{"formula": "Zr2Si on Si(111), with segregated P", "xc": "r2SCAN meta-GGA", "interface energy E_int [J/m2]": 0.49}
{"formula": "V3Zr on amorphous SiO2", "xc": "r2SCAN with HSE06 band edges", "remark": "a learned potential made the glass; doubtful", "hole barrier height [eV]": 5.493}
{"formula": "Ag3In/SiGe (110) contact", "xc": "r2SCAN meta-GGA", "interface energy E_int [J/m2]": 0.78}
{"formula": "amorphous LuTaO4 on GaN", "xc": "dielectric-dependent PBE0", "remark": "a learned potential made the glass", "theoretical forbidden gap width of the dielectric [eV]": 5.969}
{"formula": "SiGe with an amorphous Dy0.8Si0.2O1.6 overlayer", "xc": "r2SCAN meta-GGA", "remark": "a learned potential made the glass; this method failed its lab check", "dielectric film density [g/cc]": 7.271, "ε∞ of the gate dielectric": 3.515}
{"formula": "pyrochlore La2Zr2O7 (110) on an α-CdP2 (100) substrate", "xc": "r2SCAN+rVV10 with HSE06 band edges", "band offset VBM(film) − VBM(substrate) [eV]": -2.46, "band offset CBM(film) − CBM(substrate) [eV]": 0.97}
{"formula": "Ca3Fe deposited on amorphous HfO2", "xc": "r2SCAN meta-GGA", "remark": "a learned potential made the glass", "vacuum work function of the electrode cleaved from the insulator [eV]": 2.806}
{"formula": "RhSn2/InP (110) contact", "xc": "r2SCAN meta-GGA", "interface energy E_int [J/m2]": 1.01}
{"formula": "Ir3Ni deposited on amorphous ZrO2", "xc": "r2SCAN meta-GGA", "remark": "a learned potential made the glass; this method failed a lab check: effective work function on HfO₂", "gate electrode EWF [eV]": 4.766}
{"formula": "cubic CdTe (110) deposited on cubic InSb (110)", "xc": "r2SCAN+rVV10", "work of separation W_sep [J/m2]": 0.89, "shortest interfacial contact distance [Å]": 2.78, "dipole at the interface [eV]": 0.11}
{"formula": "amorphous Si0.6B0.4O1.8 on 4H-SiC", "xc": "r2SCAN with hybrid band edges", "remark": "a learned potential made the glass; this method failed a lab check: barrier for electrons", "electron tunneling barrier [eV]": 3.372}
{"formula": "Sr5Si3/Si (110) contact, with B segregated at the interface", "xc": "r2SCAN meta-GGA", "interface energy E_int [J/m2]": 0.50}
{"formula": "monoclinic TaON (11-1) contacted by fcc Ag (100)", "xc": "r2SCAN+rVV10 with HSE06 band edges", "remark": "this method failed a lab check: a barrier's change between two metals on one substrate", "electron barrier height [eV]": 0.22, "hole barrier height [eV]": 2.86}
{"formula": "rock salt-type TaN (001) covered by CuZn (110)", "xc": "r2SCAN+rVV10", "θc [degrees]": 69, "interface spacing [Å]": 2.08}
{"formula": "YSi on GaAs(110)", "xc": "r2SCAN meta-GGA", "interface energy E_int [J/m2]": -0.62}
{"formula": "cubic ScF3 (110) contacted by hexagonal Ni3N (0001)", "xc": "r2SCAN+rVV10 with HSE06 band edges", "remark": "this method failed a lab check: a barrier's change between two metals on one substrate", "electron barrier height [eV]": 2.78, "hole barrier height [eV]": 6.01}